Compound & Space group & System & Functional & Remark & Result \\
\hline
bixbyite indium oxide & - & In-site As (AsIn), charge +2, on the In site with 6 O at 2.18 Å, atom: In with 6 O at 2.10 to 2.35 Å, 3.3 Å from the defect & r2SCAN meta-GGA & - & net Bader charge on In in the ground state 1.92 e; shift in the QTAIM atomic charge of In from its value in the defect-free crystal -0.01 e \\
the product complex of the gas-phase ligand exchange RuF5 + AlCl3 → RuClF4 + AlCl2F & - & quartet & ωB97M-V//ωB97X-D3(BJ) & not checked against measurements; spin-contaminated & enthalpy at 298 K with respect to the infinitely separated reactants -261.6 kJ mol⁻¹ \\
gas-phase reaction Hf(NHiPr)(NMe2)3 → HfH(NMe2)3 + HN=CMe2 & - & - & ωB97M(2)//PBE0-D3(BJ) & not checked against measurements & reaction enthalpy ΔH_r at T = 298 K 176.3 kJ mol⁻¹ \\
Al(CH2CHCH2)(C2H5)(ads) on NiAl(110) with Al/Ni termination & - & - & rev-vdW-DF2 & - & net QTAIM charge on the adsorbate 0.35 e; change in work function due to adsorption of one adsorbate per 0.94 nm² -0.62 eV; harmonic ν_max of the adsorbate 3095 cm^-1 \\
6-cation-layer free-standing (0001) slab of hexagonal wurtzite AlN (P63mc) & - & 2×2 cell, with 2 × (Cl⁻ added on the positive face and H⁺ added on the negative face) per 33 Å² cell & r2SCAN+rVV10 & not checked against measurements & mean M–(μ_3-N) bond distance on the face with negative bound charge 1.79 Å; average Bader charge of N bonded to 3 cations at the negative polar face -2.36 e; mean metal–NH distance for NH bonded to 3 metal atoms at the negative polar face 1.89 Å; mean atoms-in-molecules (AIM) charge of NH shared by 3 cations on the negatively poled face -1.63 e \\
amorphous In-Ga-Zn-O (In:Ga:Zn = 2:1:1) & - & O atom (bonded to 2 In and 2 Zn; to 2 In and 1 Zn without the defect; 3.90 Å from the defect) at interstitial H (charge -1; as a hydroxyl; nearest metals Ga at 2.4 Å, Zn at 2.5 Å, In at 2.6 Å, Zn at 2.7 Å and Ga at 3.1 Å) & LAK on r2SCAN geometries & such values missed their lab check; a learned potential made the glass; metals trap two of the electrons, and in HSE06 such forms are almost never as stable as charge +1; includes a lasting rearrangement of the glass & NQCC C_Q for ¹⁷O 3.63 MHz \\
unimolecular decomposition of the free SiH2I cation to I + SiH2⁺ & - & - & ωB97M-V//ωB97X-D3(BJ) & not checked against measurements & reaction energy for dissociation at 0 K 3.57 eV \\
hydrogen-terminated silicon (110) surface with one H atom on each topmost Si & - & reaction Si-H* + AsH3 → Si-AsH2* + H2, 1.25 nm² cell, gas at 10 Pa & transition-state theory on r2SCAN+rVV10 & this method missed its lab check on sticking probabilities & base-10 logarithm of the per-site net rate in s⁻¹ at 150 °C, assuming no competing reactions -21.0; base-10 logarithm of the per-site net rate in s⁻¹ at 250 °C, assuming no competing reactions -16.7; base-10 logarithm of the per-site net rate in s⁻¹ at 350 °C, assuming no competing reactions -13.7; base-10 logarithm of the per-site net rate in s⁻¹ at 450 °C, assuming no competing reactions -11.5 \\
a-InGaZnO4 cooled at a rate of 3 × 10¹² K/s & - & In atom (neighbours O at 2.10, 2.11, 2.17, 2.17 and 2.35 Å; H at 2.17 Å; nearest metal Zn at 3.08 Å; 2.17 Å from the defect) at an O vacancy holding one H (charge 0; as H on metal; the missing O was bonded to 2 In, 1 Ga and 1 Zn; nearest metals Zn at 1.9 Å, Ga at 1.9 Å, In at 2.0 Å, In at 2.4 Å and Zn at 3.2 Å) & HSE06 on r2SCAN geometries & not checked against measurements; a learned potential made the glass; it may ionize in a larger cell; this method's Ga and In couplings were 30 to 70% too small in two measured radicals; the isotropic part lacks core polarization; this form is never the stable one in HSE06 & isotropic ¹¹⁵In HFCC 85.0 MHz; A_min(¹¹⁵In) (hyperfine principal value of smallest magnitude) 76.0 MHz; second-strongest principal hyperfine coupling to the indium-115 nucleus 78.0 MHz; principal ¹¹⁵In hyperfine coupling constant of greatest magnitude 102 MHz \\
NbCl5 on β-Si3N4(0001) with surface coverages of 6.0 NH2/nm² and 6.0 NH/nm² & - & coverage 0.67 per nm², intact & r2SCAN+rVV10 & - & shortest interfacial Nb-N bond, adsorbate Nb to substrate N 2.34 Å; shortest donor-H-to-acceptor distance in N-H···Cl hydrogen bonds from the surface 2.38 Å; largest adsorption-induced change in Nb-Cl bond length 0.076 Å \\
Si4O5N2 (amorphous) & - & reaction Si-N + H2O → Si-OH + H-N of one molecule with one Si-N bond, at one 1.73 Å bond picked as typical, with the attacked Si bonded to 2 O and 2 N, and the leaving N to 3 Si at angles of 131° and 131° to the bond & rev-vdW-DF2 on r2SCAN+rVV10 geometries & the same calculation in r2SCAN+rVV10 missed its lab check on reaction energies; a learned potential made the glass; the attacked bond doesn't fully break & reaction energy relative to the gas-phase molecule and the pristine glass (negative = exothermic) 0.30 eV \\
hexafluorobutadiene adsorbed on bare InP(110) & - & coverage 0.68 per nm², intact & r2SCAN+rVV10 & - & net atoms-in-molecules (Bader) charge on the adsorbate -1.15 e; adsorption-induced change in vacuum level, ΔE_vac 0.42 eV \\
corundum (alumina) & - & Al-site Zr (ZrAl), in its lowest form at each charge & r2SCAN meta-GGA & the supercell may bias an open shell's anisotropy; not checked against measurements & rate of change of formation energy with (001) in-plane biaxial tensile strain at charge 0 -359 meV/%; strain sensitivity of the defect formation energy under [100] uniaxial tensile stress, signed minimum over orientations (q = 0) -135 meV/%; strain derivative of the defect formation energy for uniaxial stress along [100] (tensile strain positive), charge state 0, maximum over defect orientations -116 meV/% \\
4H-SiC & P63mc & Co on Si's site, 4H polytype, hexagonal (h) Si site, charge -2, 3 unpaired electrons, no free-carrier scattering, 1e20 defects/cm³ & HSE06 (partly with r2SCAN force constants) + T-matrix and Boltzmann transport & the same calculation in r2SCAN missed its lab check on dopants that give free carriers; the defect's scattering is probably a little low; leaves out scattering by the defect's spin or reorientation; from a small supercell, whose images affect the defect strongly & lattice thermal conductivity perpendicular to the c axis at 300 K 233 W/(m K); κ_ph(300 K) along c 206 W/(m K) \\
hydroxylated wurtzite ZnO(10-10) with 3.0 terminal OH, 3.0 bridging OH and 3.0 H2O per nm², with WCl5 adsorbed & - & coverage 0.75 per nm², intact & HSE06-D3//r2SCAN+rVV10 & not checked against measurements; a bond of the surface opens & E_slab+ads − E_slab − E_ads,free -3.21 eV \\
wurtzite ZnO with In on 12.5% of the cation sites and compensating vacancies on 6.25% of the cation sites & - & stress-free, one quasi-random Zn39In6O48 cell & r2SCAN+rVV10 & not checked against measurements & k_t^2 13.0 % \\